Simulation summary

At the HSE06 level, an interstitial H atom neighboring an interstitial Fe atom in diamond cubic silicon (μ$_{tot}$(q = +2) = 3 μB, μ$_{tot}$(q = +1) = 2 μB, q = +2 in a metastable atomic configuration) (remark: such barriers missed their lab check, and real ones can be far lower) shows a Marcus capture barrier (electron capture at charge +2) of 0.80 eV, a classical capture barrier from the configuration-coordinate curves (hole capture at charge +1) of 0.01 eV and a Marcus capture barrier (hole capture at charge +1) of 0.02 eV.
According to DD-r2SCAN, the O vacancy neighboring Hf substituting for Si in quartz (silica) (P3$_2$21) (μ$_{tot}$(q = +2) = 0 μB, μ$_{tot}$(q = +1) = 1 μB, q = +1 in a metastable atomic configuration) (remark: it has rearranged away from the named sites; one charge is never the lowest (negative U); an unsure charge correction; other motions may carry the capture; one vibration describes it poorly; such barriers missed their lab check, and real ones can be far lower) has a Marcus capture barrier (electron capture at charge +2) of 0.76 eV.